Calculated properties

With PBEsol + non-self-consistent spin-orbit coupling on rescaled r²SCAN geometries, we obtain for a substrate-free layer, 0.66 nm thick, parallel to the (112) plane of NbP in I4_1md (6 atomic layers, unlike faces with the top one Nb-terminated, with 3.4 H atoms/nm² adsorbed in an ordered layer on the top face, 300 K, current along [1-10]) (remark: not checked against measurements) a ballistic-limit G/W of 2.65 G₀/nm, a G_ballistic/A of 0.316 ×10¹⁵ S/m², a ballistic conductance per area normalized to the bulk value of 4.89 and a bulk-normalized conductivity (CRTA, same τ as bulk) of 2.12. With r2SCAN, we obtain for an O atom (bonded to 4 Zn; to 3 Zn without the defect; 3.65 Å from the defect) at interstitial H (charge +1; as a hydroxyl; nearest metals Zn at 2.3 Å, Zn at 2.5 Å, In at 2.8 Å, In at 2.8 Å and In at 3.0 Å) in amorphous In-Zn oxide (In:Zn = 1:3) (remark: such values missed their lab check; a learned potential made the glass; includes a lasting rearrangement of the glass) a ¹⁷O QCC (C_Q) of 2.32 MHz and a ηQ of 0.27. With PBEsol (partly with r²SCAN force constants) + T-matrix and Boltzmann transport, we obtain for cadmium replacing silicon in beta-Si3N4 (charge -2, no free-carrier scattering, averaged over directions) (remark: the same calculation in r2SCAN missed its lab check on dopants that give free carriers; the defect's scattering is probably a little low; this method makes the pure crystal's conductivity far too high; a defect's relative effect may be much too large) a threshold defect concentration (10% decrease in lattice thermal conductivity κ_lat, 300 K) of 1.8e+18 cm^-3 and a threshold defect concentration (50% decrease in lattice thermal conductivity κ_lat, 300 K) of 2.7e+19 cm^-3. With harmonic transition-state theory on rev-vdW-DF2, we obtain for the reaction Ir(C2H4)2(acac)* → Ir(C2H4)(acac)* + C2H4* on Ir(211) precovered with 2.2 B per nm² (1.82 nm² cell, acac: acetylacetonate) (remark: this method missed its lab check on clean surfaces' barriers; it may split as it lands; DFT didn't follow the whole path; may be too fast, as any rise to the separated fragments isn't counted) a log10 of the forward rate coefficient in s⁻¹ at 200 °C of 10.8, a log10 of the forward rate coefficient in s⁻¹ at 300 °C of 11.3 and a log10 of the forward rate coefficient in s⁻¹ at 400 °C of 11.6. With r2SCAN, we obtain for a defect pair of calcium replacing yttrium and calcium replacing yttrium in bixbyite Y2O3 (in its lowest form at each charge) (remark: the pair may not be bound; not checked against measurements) a (0/2-) defect level above the top of the valence band of 0.28 eV, a dε(0/-2)/dP, referenced to the VBM of -1 meV/GPa and a pressure coefficient of EC − ε(0/-2) of 29 meV/GPa. Calculations on an ordered monolayer of the thiol C12H10S (R-SH → RS* + ½ H2, R = biphenyl-4-yl) on pristine (0001) facet of Co (3.17 molecules per nm², 1 per cell) with rev-vdW-DF2 (remark: not checked against measurements; uncertain by about 0.2 μB) yield a spin moment of the ferromagnetic slab after coating minus that before of -0.8 μB per molecule. Calculations on the reactant complex of the gas-phase insertion IrH(CO)4 + SiCl2 → Ir(SiHCl2)(CO)4 (singlet) with ωB97X-D3(BJ) yield a S − ΣS(free reactants) at 298 K, 1 bar of -168.1 J/(mol K) and a Hirshfeld charge of the first reactant fragment of 0.38 e. Calculations on one Mn adatom on the Cu(111) surface biaxially compressed by 3% with RPBE (remark: the same calculation in r2SCAN+rVV10 missed its lab check on metal adatoms) yield an adsorption energy relative to the free atom (negative = bound) of -1.927 eV. With G0W0@ωB97X-D3(BJ)//ωB97X-D3(BJ), we obtain for gaseous CrS2 (name: chromium disulfide) (remark: not checked against measurements; spin-contaminated) a binding energy of the occupied level numbered 7 from the HOMO, degenerate sets counted once of 10.6 eV, a binding energy of the occupied level numbered 8 from the HOMO, degenerate sets counted once of 10.7 eV, a binding energy of the occupied level numbered 9 from the HOMO, degenerate sets counted once of 10.8 eV, a binding energy of the occupied level numbered 10 from the HOMO, degenerate sets counted once of 10.9 eV, a binding energy of the occupied level numbered 11 from the HOMO, degenerate sets counted once of 11.0 eV and a binding energy of the occupied level numbered 12 from the HOMO, degenerate sets counted once of 11.3 eV. Calculations on gaseous Si(CF3)Cl3 (name: trichloro(trifluoromethyl)silane) with G0W0@ωB97X-D3(BJ)//ωB97X-D3(BJ) yield a binding energy of the occupied level numbered 1 from the HOMO, degenerate sets counted once of 12.4 eV, a binding energy of the occupied level numbered 2 from the HOMO, degenerate sets counted once of 12.5 eV, a binding energy of the occupied level numbered 3 from the HOMO, degenerate sets counted once of 12.9 eV, a binding energy of the occupied level numbered 4 from the HOMO, degenerate sets counted once of 13.5 eV, a binding energy of the occupied level numbered 5 from the HOMO, degenerate sets counted once of 14.5 eV and a binding energy of the occupied level numbered 6 from the HOMO, degenerate sets counted once of 15.4 eV. With ωB97M-V/SMD//B3LYP-D4, we obtain for Si-C scission of Si(OH)3-C2H5 by HF2⁻ in water, modelling a low-k film before or after plasma exposure (3 further explicit waters, etchant at 1 mol/L, associative path) (remark: this method missed its lab check) a reactant-complex free energy at 25 °C, referenced to the free reactants of 6.9 kJ/mol, a free energy of the Si–F bond-forming transition state TS1 relative to the isolated reactants at 25 °C of 64.4 kJ/mol, a ΔGIM relative to the sum of the isolated reactants (adduct intermediate, T = 25 °C) of 48.3 kJ/mol, a relative free energy of TS2 at 25 °C (Si-C cleavage and H transfer, separated reactants taken as zero) of 156.0 kJ/mol and a Gibbs energy ΔG of the post-reactive complex relative to the reactants at infinite separation (25 °C) of -97.6 kJ/mol. With DD-r²SCAN, we obtain for an oxygen monovacancy in rutile TiO2 (net spin 1 μB at charge +1 and 2 μB at charge 0) (remark: depends on the cell's size; the host also self-traps holes; from an extrapolated curve; such barriers missed their lab check, and real ones can be far lower) a classical hole capture barrier at charge 0 from the configuration coordinate diagram of 1.68 eV and a Marcus barrier height for hole trapping at the defect with charge 0 of 1.86 eV. Calculations on the reaction Hf(NH3)F* → Hf(NH3)* + F* on Hf/N-terminated HfN(100) with harmonic transition-state theory on r²SCAN+rVV10//rev-vdW-DF2 (remark: the same calculation in rev-vdW-DF2 missed its lab check on barriers) yield a log10 of the forward rate coefficient in s⁻¹ at 200 °C of 1.8, a log10 of the forward rate coefficient in s⁻¹ at 300 °C of 3.6, a log10 of the forward rate coefficient in s⁻¹ at 400 °C of 4.8 and a log10(k_rev/s⁻¹) at 300 °C, per site at unit coverages of 7.1. With RPBE//rev-vdW-DF2, we obtain for the reaction MoCl4(g) + 1/2 H2(g) + NH3(g) → MoN(s) + 4 HCl(g) (remark: this method missed its lab check, putting depositions too far uphill) a ZPE-uncorrected reaction energy (electronic energies only) of 1.05 eV, a Gibbs free energy of reaction at 200 °C and 1 bar partial pressure of each gas of 0.06 eV, a Gibbs free energy of reaction at 300 °C and 1 bar partial pressure of each gas of -0.09 eV and a Gibbs free energy of reaction at 400 °C and 1 bar partial pressure of each gas of -0.24 eV. Calculations on the intermediate that forms when the F⁻ ion cleaves the Sn–O bond of an aqueous Sn(OH)3-OSn(OH)3 cluster representing SnO2 (6 further explicit waters, etchant at 1 mol/L, a path on which the metal first binds the new group; at this point: with the bond whole and a new group other than water on the metal) with ωB97M-V/SMD//B3LYP-D4 yield a Wiberg bond order (WBO) of the tin–oxygen bond to the leaving group of 0.42, a partial charge on the central Sn from IAO population analysis of 1.97 e, an IAO-derived partial atomic charge on the O being displaced of -0.86 e and a bond order (Wiberg) of the new Sn–F linkage of 0.42. With ωB97M-V/SMD//B3LYP-D4, we obtain for aqueous-phase rupture of the Si–O linkage by H2O, facilitated by H3PO4, in hafnium silicate modeled as the cluster SiF3-OHf(OH)3 (3 further explicit waters, etchant at 1 mol/L, associative path) (remark: this method missed its lab check; the metal has fewer neighbors than in many solids, so may react far more easily than its film; the metal may hold too few waters; forms with a further bridge, which can be much lower, were left out) a Gibbs energy of activation at 25 °C taken as the largest increase from the reactants or any preceding minimum on or off the reaction path of 51.4 kJ/mol and a log10 of the pseudo-first-order Eyring rate constant per bond in s⁻¹ at 25 °C and 1 mol/L etchant of 3.8.